Simulation summary

Compound	Symmetry	Case	Method	Remark	Result
rutile SnO2	P42/mnm	Mn on Sn's site, with the pure elements as reservoirs	r2SCAN with HSE06 band edges	not checked against measurements	formation energy for E_F in the middle of the band gap 0.05 eV; energetically most favorable charge state, Fermi level halfway between VBM and CBM 0.00 e
C16 CuAl2	-	Y_Al defect	GGA-PBEsol	not checked against measurements	ΔE_f at a hydrostatic volume change ΔV/V_0 = -1.5% 135 meV; ΔE_f at a hydrostatic volume change ΔV/V_0 = +1.5% -130 meV; ΔE_f at -2% biaxial strain in the (001) plane 56 meV; ΔE_f at +2% biaxial strain in the (001) plane -15 meV; change in defect formation energy at -1% strain under uniaxial stress along [100] 4 meV; change in defect formation energy at +1% strain under uniaxial stress along [100] -1 meV
aqueous SiF3-OSiH3 + F⁻ reaction (Si–O cleavage, SiO2 cluster model)	-	3 extra explicit H2O, [etchant] = 1 M, associative alternative to the lowest pathway found	DLPNO-CCSD(T)/CBS//B3LYP-D4 plus ωB97M-V/SMD solvation	this method missed its lab check; rough, as a constrained structure stands in for a saddle	free energy of activation ΔG_act (25 °C, max. rise from reactants or any prior minimum) 56.2 kJ/mol
gaseous InCl(AsH3)⁻	-	doublet, anion of: (arsine)chloroindium	ωB97X-D3(BJ)	-	In partial atomic charge (Hirshfeld) -0.42 e; Cl partial atomic charge (Hirshfeld) -0.50 e; Hirshfeld charge on the arsine ligand -0.09 e; Hirshfeld ρ_s(In) 0.88; Hirshfeld ρ_s(Cl) 0.04; Hirshfeld spin population on the arsine ligand 0.08
a-HfO2 (6.7 OH/nm²)	-	tetrakis(dimethylamido)hafnium adsorbed on a full inhibitor layer of methoxytrimethylsilane (bound by SiMe3(OMe) + H* → SiC3H9* + CH4O; 2.5 per nm²), less one molecule per cell,, cell footprint 1.19 nm²	transition-state theory on HSE06-D3(BJ)//r2SCAN+rVV10	not checked against measurements; one patch of a glass that a learned potential made; with estimated vibrations	Arrhenius E_a for molecular desorption at 250 °C 1.08 eV; log10 of the first-order rate constant for molecular desorption in s⁻¹ at 150 °C 6.2; log10 of the first-order rate constant for molecular desorption in s⁻¹ at 250 °C 8.7; log10 of the first-order rate constant for molecular desorption in s⁻¹ at 350 °C 10.4
reaction of H3PO4 with Mo(O)2(OH)(OMo(O)2(OH)) in aqueous solution to form P(O)(OH)2(OMo(O)2(OH)) and Mo(O)2(OH)2	-	in pure water, 1 M undissociated molecules, continuum solvation only	PBE0-D3(BJ)/SMD//B3LYP-D4	checked against only a few measurements	Δ_rG(25 °C) 13.2 kJ/mol
wurtzite ZnO alloyed with Mg at 50% of the cation sites	-	(0001)-oriented film at -2% biaxial strain, single Zn24Mg24O48 special quasirandom structure, monodomain	GGA-PBEsol	the same calculation in r2SCAN+rVV10 missed its lab check	d33,f (clamped film, out-of-plane) 5.29 pm/V
amorphous Ga-Zn-O with Ga:Zn = 5:1	-	O atom (bonded to 3 Ga; 3.88 Å from the defect) at interstitial H (charge -1; as H on metal; nearest metals Ga at 1.7 Å, Ga at 2.0 Å, Ga at 2.5 Å, Zn at 2.9 Å and Ga at 3.1 Å)	r²SCAN	such values missed their lab check; a learned potential made the glass; usually not the lowest form at this charge	C_Q(¹⁷O) 5.60 MHz; electric field gradient asymmetry parameter 0.13
Ti_Si at the (211) twin boundary in C11b WSi2	-	on the Si site under the strongest compression, 1 solute/0.85 nm²	r²SCAN	not checked against measurements	energy change on moving the solute from a substitutional site in bulk WSi2 to the segregation site -0.32 eV
solid Al(C4H14BN2)2H (C4H14BN2 has SMILES CN(C)[BH2-]N(C)C)	-	molecular crystal, space group Pnn2, 2 formula units per primitive cell, an ordered model of a disordered crystal	rev-vdW-DF2	this method missed its lab check on differences between like compounds; this functional's sublimation energies depend on the pseudopotentials	sublimation energy at 0 K without ZPE 110.1 kJ/mol; ΔH_sub(298 K) 106.6 kJ/mol; negative of the intermolecular lattice energy 112.1 kJ/mol; negative of the monomer deformation energy in the crystal (−E_def) -2.0 kJ/mol
gas-phase dissociation n-Si4H10 → Si2H5 + Si2H5	-	parent molecule: tetrasilane	r2SCAN-D4//ωB97X-D3(BJ)	not checked against measurements	bond dissociation energy at 0 K 2.92 eV
atomic C adsorbed on Al/Sc-terminated Al3Sc(111) precovered with 14.6 N per nm²	-	1.16 nm² cell	rev-vdW-DF2	this method missed its lab check on clean surfaces; the surface itself rearranges; the layer rearranges into a higher form than its reference, and a lower one may exist; the layer has a lower arrangement that the search missed; may include a further rebuilding of the surface	E_f (vs. CH4(g), H2(g)) 0.68 eV